First-principles data

wurtzite GaN, Mo_{i}, charge +1, spin 1/2, about C3v symmetry, nucleus: Ga with 4 N at 1.92 to 2.00 Å and 1 Mo at 2.69 Å, 2.69 Å from the atom with the most spin, mean of 3 alike by r²SCAN on HSE06 geometries (remark: the isotropic part lacks core polarization; in a test radical the isotropic part was over 25% off the all-electron value) → A_iso(⁶⁹Ga) 0.88 MHz, Ga-69 dipolar hyperfine constant A_dip (A∥ = A_iso + 2A_dip) -0.61 MHz
β-Ga2O3, (Li_{i}–Ca_{Ga}) defect complex, charge +1, spin 1/2, on the Ga site with 6 O at a mean 2.00 Å, about C1 symmetry, nucleus: Ga with 6 O at 1.94 to 2.07 Å, 4.39 Å from the atom with the most spin by r²SCAN on HSE06 geometries (remark: the isotropic part lacks core polarization; in a test radical the isotropic part was over 25% off the all-electron value) → A_iso(⁶⁹Ga) -14.9 MHz, Ga-69 dipolar hyperfine constant A_dip (A∥ = A_iso + 2A_dip) 0.88 MHz